We ran B2GP-PLYP-D3(BJ)//ωB97X-D3(BJ) on the gas-phase electron-impact dissociative ionization RuHF2 + e⁻ → F⁺ + RuHF + 2e⁻ (remark: not checked against measurements; a ground state's spin is unsure) and found that its thermochemical threshold energy at 0 K is 22.15 eV.

We ran PBE0-D3(BJ)//ωB97X-D3(BJ) on the gas-phase ion-pair dissociation e⁻ + NO2 → NO⁺ + O⁻ + e⁻ (remark: not checked against measurements) and found that its thermochemical threshold energy at 0 K is 11.57 eV.

We ran B2GP-PLYP-D3(BJ)//ωB97X-D3(BJ) on the gas-phase dissociative ionization e⁻ + MoO2HCl → Mo(O)HCl⁺ (rearranged) + O + 2 e⁻ (remark: not checked against measurements) and found that its thermochemical threshold energy at 0 K is 15.32 eV.

When the gas-phase dissociative electron attachment e⁻ + Rh(allyl)2 → Rh(allyl) + allyl⁻ is calculated with r2SCAN-D4//ωB97X-D3(BJ) (remark: not checked against measurements), the thermochemical threshold energy at 0 K is 2.30 eV.

We ran r2SCAN-D4//ωB97X-D3(BJ) on the gas-phase dissociative ionization e⁻ + ZnCl(dmae) → ZnCl⁺ + dmae + 2 e⁻ (dmae: 2-dimethylaminoethoxo) (remark: not checked against measurements) and found that its thermochemical threshold energy at 0 K is 13.02 eV.

We ran PBE0-D3(BJ)//ωB97X-D3(BJ) on fragmentation of a free TaBr molecule into the Ta⁻ anion and atomic bromine upon electron capture (remark: not checked against measurements; includes a large, rough spin-orbit shift; a ground state's spin is unsure; an atom's spin-orbit lowering may be too small) and found that its thermochemical threshold energy at 0 K is 3.50 eV.

We ran B2GP-PLYP-D3(BJ)//ωB97X-D3(BJ) on the gas-phase dissociative ionization e⁻ + Pt(CO)2(CNMe) → Pt(CO)2 + CNMe⁺ + 2 e⁻ (CNMe: methyl isocyanide) (remark: not checked against measurements) and found that its thermochemical threshold energy at 0 K is 12.53 eV.

We ran r2SCAN-D4//ωB97X-D3(BJ) on the gas-phase dissociative ionization e⁻ + MoOF4 → MoOF3 + F⁺ + 2 e⁻ (remark: not checked against measurements) and found that its thermochemical threshold energy at 0 K is 22.28 eV.

When the gas-phase dissociative ionization e⁻ + Ni(allyl)2 → Ni(allyl)⁺ + allyl + 2 e⁻ is calculated with B2GP-PLYP-D3(BJ)//ωB97X-D3(BJ) (remark: not checked against measurements), the thermochemical threshold energy at 0 K is 10.21 eV.

We ran PBE0-D3(BJ)//ωB97X-D3(BJ) on the gas-phase dissociative ionization e⁻ + ZnCl(acac) → ZnCl + acac⁺ (rearranged) + 2 e⁻ (acac: acetylacetonato) (remark: not checked against measurements) and found that its thermochemical threshold energy at 0 K is 12.40 eV.

We ran r2SCAN-D4//ωB97X-D3(BJ) on the gas-phase EI fragmentation V(O)H2 + e⁻ → [VH2]⁺ (rearrangement ion) + O + 2e⁻ (remark: not checked against measurements) and found that its thermochemical threshold energy at 0 K is 13.58 eV.

We ran CCSD(T)//ωB97X-D3(BJ) on the fragmentation of an isolated HfF2(NH3) molecule into HfF2⁻ and NH3 upon electron attachment (remark: not checked against measurements; the spin-orbit correction may lower a closed shell slightly too much) and found that its thermochemical threshold energy at 0 K is 0.08 eV.

When the gas-phase dissociative electron attachment e⁻ + TaClBr2 → TaBr2 + Cl⁻ is calculated with CCSD(T)//ωB97X-D3(BJ) (remark: not checked against measurements; a ground state's spin is unsure), the thermochemical threshold energy at 0 K is 1.15 eV.

When the gas-phase dipolar dissociation e⁻ + Ru(C2H4)(CO) → Ru(CO)⁻ + C2H4⁺ + e⁻ is calculated with B2GP-PLYP-D3(BJ)//ωB97X-D3(BJ) (remark: not checked against measurements; a ground state's spin is unsure; spin-contaminated), the thermochemical threshold energy at 0 K is 10.92 eV.

When the gas-phase dissociative electron attachment e⁻ + MoCp(allyl)(CO)2 → Mo(allyl)(CO)2 + Cp⁻ is calculated with ωB97M-V//ωB97X-D3(BJ) (remark: not checked against measurements; a ground state's spin is unsure), the thermochemical threshold energy at 0 K is 3.08 eV.

When the gas-phase ion-pair formation e⁻ + W(tBu)F5 → WF5⁻ + tBu⁺ + e⁻ is calculated with PBE0-D3(BJ)//ωB97X-D3(BJ) (remark: not checked against measurements), the thermochemical threshold energy at 0 K is 6.15 eV.

When the gas-phase dissociative electron attachment e⁻ + GaH(OMe) → GaH + OCH3⁻ is calculated with ωB97M-V//ωB97X-D3(BJ) (remark: not checked against measurements), the thermochemical threshold energy at 0 K is 0.75 eV.

We ran r2SCAN-D4//ωB97X-D3(BJ) on the gas-phase dissociative electron attachment e⁻ + Hf(NH2)2(NMe2)2 → Hf(NH2)(NMe2)2⁻ + NH2 (remark: not checked against measurements) and found that its thermochemical threshold energy at 0 K is 4.30 eV.

When the gas-phase dissociative electron attachment e⁻ + InMe(OiPr) → In(OiPr) + CH3⁻ is calculated with ωB97M-V//ωB97X-D3(BJ) (remark: not checked against measurements), the thermochemical threshold energy at 0 K is 0.62 eV.

We ran CCSD(T)//ωB97X-D3(BJ) on the gas-phase dissociative ionization e⁻ + GaH(OMe) → Ga(OMe) + H⁺ + 2 e⁻ (remark: not checked against measurements) and found that its thermochemical threshold energy at 0 K is 14.62 eV.

When the gas-phase dissociative ionization e⁻ + BFBr → BF⁺ + Br + 2 e⁻ is calculated with ωB97M-V//ωB97X-D3(BJ) (remark: not checked against measurements), the thermochemical threshold energy at 0 K is 12.99 eV.

We ran B2GP-PLYP-D3(BJ)//ωB97X-D3(BJ) on the gas-phase EI fragmentation PbOCl2 + e⁻ → [PbOCl]⁺ (rearrangement ion) + Cl + 2e⁻ (remark: not checked against measurements) and found that its thermochemical threshold energy at 0 K is 9.99 eV.

We ran CCSD(T)//ωB97X-D3(BJ) on the gas-phase dissociative ionization e⁻ + SeH(NHMe) → SeH⁺ + NHMe + 2 e⁻ (remark: not checked against measurements) and found that its thermochemical threshold energy at 0 K is 11.95 eV.

When SiH3⁻ formation from Nb(SiH3)F4 by gas-phase DEA with loss of neutral NbF4 is calculated with B2GP-PLYP-D3(BJ)//ωB97X-D3(BJ) (remark: not checked against measurements), the thermochemical threshold energy at 0 K is 0.59 eV.

When the gas-phase dissociative ionization e⁻ + MoCl4(NCMe) → MoCl4⁺ + MeCN + 2 e⁻ (NCMe: acetonitrile) is calculated with B2GP-PLYP-D3(BJ)//ωB97X-D3(BJ) (remark: not checked against measurements), the thermochemical threshold energy at 0 K is 9.48 eV.

We ran B2GP-PLYP-D3(BJ)//ωB97X-D3(BJ) on the gas-phase dissociative electron attachment e⁻ + Hf(NMe2)3(OH) → Hf(NMe2)3⁻ + OH (remark: not checked against measurements) and found that its thermochemical threshold energy at 0 K is 5.61 eV.

When the gas-phase dissociative ionization e⁻ + CoF(OH) → Co(OH) + F⁺ + 2 e⁻ is calculated with ωB97M-V//ωB97X-D3(BJ) (remark: not checked against measurements; spin-contaminated), the thermochemical threshold energy at 0 K is 22.75 eV.

When the gas-phase dissociative ionization e⁻ + BCl3(thf) → BCl2(thf)⁺ + Cl + 2 e⁻ (thf: tetrahydrofuran) is calculated with PBE0-D3(BJ)//ωB97X-D3(BJ) (remark: not checked against measurements), the thermochemical threshold energy at 0 K is 9.82 eV.

When the gas-phase dissociative electron attachment e⁻ + MoH2Cl3 → MoH2Cl2⁻ + Cl is calculated with PBE0-D3(BJ)//ωB97X-D3(BJ) (remark: not checked against measurements), the thermochemical threshold energy at 0 K is 0.94 eV.

We ran CCSD(T)//ωB97X-D3(BJ) on the gas-phase electron-impact dissociative ionization AlF2Cl + e⁻ → F⁺ + AlFCl + 2e⁻ (remark: not checked against measurements) and found that its thermochemical threshold energy at 0 K is 24.01 eV.

We ran ωB97M-V//ωB97X-D3(BJ) on the gas-phase electron-impact dissociative ionization InHF + e⁻ → F⁺ + InH + 2e⁻ (remark: not checked against measurements) and found that its thermochemical threshold energy at 0 K is 21.01 eV.

When the gas-phase dissociative electron attachment e⁻ + ZnCl(NSi2H6) → Zn(NSi2H6)⁻ + Cl is calculated with B2GP-PLYP-D3(BJ)//ωB97X-D3(BJ) (remark: not checked against measurements), the thermochemical threshold energy at 0 K is 2.42 eV.